First-principles data

PBE+SOC predicts that L12 YIn₃ has a D(E) averaged from about 0.2 eV below to about 0.2 eV above EF of 0.451 states/eV per atom and a mean carrier speed at the Fermi energy of 6.985 10⁵ m/s.
PBEsol gives L21 TiNi₂Ga a D(E) averaged from about 0.2 eV below to about 0.2 eV above EF of 0.831 states/eV per atom, a mean carrier speed at the Fermi energy of 2.744 10⁵ m/s, a G_Hill of 58.68 GPa, an isotropic Young's modulus in the Voigt–Reuss–Hill (VRH) scheme of 159.3 GPa, an elastic stiffness c11 of 219.0 GPa and an elastic stiffness c12 of 169.5 GPa.
r2SCAN gives TiWHfC in No. 187 a D(E) averaged from about 0.2 eV below to about 0.2 eV above EF of 0.798 states/eV per atom.
PBE gives NaCl-type ScAs (-2% isotropic strain within the (001) plane) a D(E) averaged from about 0.2 eV below to about 0.2 eV above EF of 0.135 states/eV per atom, a strain-induced change in total energy of 12.06 meV per atom and a direction-averaged in-plane stress σip (positive for tension) of -4.855 GPa.